Crystal  Case  Theory  Number of gauche torsions along the tails, N_g [per cell]  Mean number of adsorbate–substrate bonds [per molecule]  Bond length ⟨r(O_mol–Co_surf)⟩ [angstrom]
clean Co(0001)  ordered monolayer of the phosphonic acid C4H11O3P (R-PO(OH)2 → RPO3* + H2, R = butyl), 3.81 molecules per nm², 1 per cell  rev-vdW-DF2  0  3  1.91